Q: What does r2SCAN+rVV10 give for a sheet of Ge6SnTe8 (R-3) (2 layers)?
A: The ionisation energy is 5.19 eV.

Task: estimate the HSE12s result for rhombohedral LaRu2NiGa4(10-10) (R-3m, #166) (film thickness 4.8 Å).
Answer: workfunction 4.18 eV

Q: What does r2SCAN+rVV10 give for a neutral missing I atom (v_I) (site 3 of 4) in monoclinic zirconium(IV) iodide (C2/c, #15) (40 atoms per supercell)?
A: The total spin magnetic moment of the cell is 1 μ_B and the largest single-site spin moment (m_max) is 0.338 μ_B.

Q: What does r2SCAN+SOC give for TaNb2Ru5 (Pbam)?
A: The density of states within about 0.4 eV of the Fermi energy is 0.503 states/eV per atom.

Q: What does r2SCAN+SOC give for tetragonal LaSc5Al4(110) (P4/mmm, #123) (film thickness 9.5 Å) (remark: doubtful: it includes the strain energy of another functional's geometry)?
A: The surface formation energy is 1.25 J/m^2.

Q: What does r2SCAN+D3(BJ) give for a neutral I vacancy in a sheet of YInI6 (32-atom cell)?
A: The ionisation energy is 5.26 eV.

Task: estimate the MACE-MPA-0 (machine-learned potential) result for Cu substituting for Co in CoPtNi2Al2 (P4mm) (1 in 4).
Answer: substitutional energy 0.13 eV

Task: estimate the AM05 result for Mg3SeS2 (Pm).
Answer: theoretical energy gap 3.14 eV

Q: What does DFT (PBEsol) give for cubic NbRhCoGa (F-43m, #216)?
A: The unit-cell edge length a is 6.053 Å, the mass density is 9.716 g/cm^3, the mean distance to the closest neighbouring atom is 2.621 Å and the closest atom–atom distance is 2.621 Å.

Task: estimate the HSE12s result for tetragonal Y5RuAg4(110) (P4/mmm, #123) (film thickness 9.9 Å).
Answer: density of states within about 0.2 eV of the Fermi energy 0.731 states/eV per atom

Task: estimate the r2SCAN meta-GGA result for a Ga dopant on a Si site (Ga_Si) (site 3 of 5) in monoclinic Ge2Si5 (C2/m, #12) (1/30 substitution).
Answer: unit-cell edge length a 17.00 Å, b lattice parameter 3.892 Å, c 9.540 Å, mean distance between the dopant and its 4 nearest neighbours 2.396 Å and per-atom volume change ΔV/V0 0.307 %

Q: What does PET-OMat-S (machine-learned potential) give for Ta2IrCo2 (P4/mbm)?
A: The elastic stiffness constant C44 is 124.5 GPa, the polycrystalline Poisson's ratio ν (Hill average) is 0.318, the speed of sound (longitudinal, polycrystalline) is 4.956 km/s, the S-wave velocity of the polycrystalline material is 2.559 km/s and the Debye temperature from elastic constants is 352.9 K.

Task: estimate the r2SCAN meta-GGA result for tetragonal ordered Zr1.5Ti2.5CoAg3 (I4mm, #107).
Answer: density of states within about 0.4 eV of the Fermi energy 0.882 states/eV per atom and largest single-site spin moment (m_max) 1.461 μ_B

Q: What does r2SCAN meta-GGA give for the (001) surface of TiSe2 (Fd-3m) (7.5 Å film)?
A: The surface formation energy is 0.40 J/m^2.

Q: What does HISS give for a Cu dopant on an Ag site (Cu_Ag) in tetragonal NbAgIn2 (P4/mmm, #123) (1/8 substitution)?
A: The density of states within about 0.4 eV of the Fermi energy is 0.207 states/eV per atom.

Task: estimate the rMS-RPBEl result for monoclinic TiAl2 (C2/m, #12).
Answer: density of states within about 0.4 eV of the Fermi energy 0.456 states/eV per atom

Q: What does r2SCAN+rVV10 give for a K dopant on a Ba site (K_Ba) (8-fold site) in rhombohedral Ba4IrO6 (R-3c, #167) (1/16 substitution)?
A: The theoretical largest eigenvalue gap in the neighborhood of the Fermi level is 1.409 eV and the theoretical electronic gap between occupied and empty levels is 0.000 eV.

Task: estimate the r2SCAN meta-GGA result for a Ta dopant on a Sc site (Ta_Sc) in tetragonal Sc2TiNbGe2 (P-4m2, #115) (1/8 substitution).
Answer: density of states within about 0.4 eV of the Fermi energy 0.662 states/eV per atom

Q: What does DFT-LDA give for hexagonal C40 titanium disilicide(11-20) (film thickness 8.6 Å)?
A: The density of states within about 0.2 eV of the Fermi energy is 0.566 states/eV per atom.

Q: What does r2SCAN meta-GGA give for a neutral missing Pd atom (v_Pd) in rhombohedral Ba2Pd6SnP (R-3m, #166) (30-atom supercell, elemental reference states)?
A: The formation energy is 1.07 eV.

Q: What does HISS give for Mo4Fe3 (Cmmm)?
A: The density of states within about 0.4 eV of the Fermi energy is 0.534 states/eV per atom, the spin polarization P close to the Fermi level is -2.03 % and the largest single-site spin moment (m_max) is 3.099 μ_B.

Q: What does HSE06 hybrid DFT give for a (11-20) film of SrAu2Ga2Sn (about 9 Å thick, with Cu for the outermost Au)?
A: The workfunction is 3.70 eV.

Task: estimate the r2SCAN meta-GGA result for tetragonal Zr4WZn3(110) (P4/mmm, #123) (film thickness 4.7 Å).
Answer: workfunction 4.01 eV

Task: estimate the mBEEF result for a Pb dopant on a P site (Pb_P) (4-fold site) in triclinic Sr2Zn2P3 (P-1, #2) (1/12 substitution) (remark: doubtful).
Answer: total spin magnetic moment of the cell 0.222 μ_B and largest single-site spin moment (m_max) 0.039 μ_B

Task: estimate the r2SCAN+SOC result for tetragonal Pt2Ag3(101) (I4/mmm, #139) (film thickness 11.0 Å).
Answer: workfunction 4.67 eV

Q: What does DFT (PBEsol) give for monoclinic Ag4Cu4PO5 (C2, #5) (far configuration)?
A: The density of states within about 0.4 eV of the Fermi energy is 0.295 states/eV per atom.

Task: estimate the r2SCAN-L result for tetragonal RuNi4Ga5(110) (P4/mmm, #123) (film thickness 6.2 Å) (remark: doubtful: it includes the strain energy of another functional's geometry).
Answer: surface formation energy 1.12 J/m^2

Task: estimate the r2SCAN meta-GGA result for orthorhombic Pd4Si (Fdd2, #43).
Answer: density of states within about 0.4 eV of the Fermi energy 0.423 states/eV per atom

Task: estimate the r2SCAN+D3(BJ) result for a Na dopant on a Sb site (Na_Sb) (5-fold site) in monoclinic Sb2AsS2 (C2/m, #12) (1/12 substitution).
Answer: unit-cell edge length a 10.92 Å, b lattice parameter 3.954 Å, c 12.38 Å, mean distance between the dopant and its 5 nearest neighbours 2.875 Å and per-atom volume change ΔV/V0 -0.467 %

Q: What does r2SCAN meta-GGA give for an In dopant on a Ga site (In_Ga) (site 2 of 3) in orthorhombic Ca2Au3Ga4Al (C222, #21) (1/12 substitution)?
A: The substitutional energy is 0.13 eV.

Task: estimate the DFT (PBEsol) result for Ge substituting for As (site 1 of 2) in RuAsSe (P21) (1 in 12).
Answer: theoretical largest eigenvalue gap in the neighborhood of the Fermi level 0.699 eV and theoretical electronic gap between occupied and empty levels 0.000 eV

Q: What does r2SCAN meta-GGA give for an Au dopant on an Al site (Au_Al) in hexagonal aluminium diboride (P6/mmm, #191) (x_Au = 6.25%)?
A: The unit-cell edge length a is 3.007 Å, the c is 3.298 Å, the mean distance between the dopant and its 12 nearest neighbours is 2.471 Å and the per-atom volume change ΔV/V0 is 1.930 %.